polar o-ZrO2 co-doped on the cation sublattice with Sc (9.38%) and V (9.38%) (cell relaxed to zero stress, single Zr26Sc3V3O64 SQS, all units switched together through Pbcm, oxygen penetrating the cation planes) was studied in r²SCAN+rVV10, where its mean travel of the anions relative to the cations equals 0.816 Å and its effective charge of an anion over its travel equals -2.00 e.
Within r²SCAN+rVV10, the polar Pca2₁ phase of ZrO2 with 6.25 cat.% In and compensating vacancies on 1.56% of O sites ((001)-oriented film at -2% epitaxial strain, biaxial, one Zr30In2O63 special quasirandom structure, uniform switching through the Pbcm phase, oxygen ions passing through the cation planes) is found to have a mean travel of the anions relative to the cations of 0.705 Å and an effective charge of an anion over its travel of -1.96 e.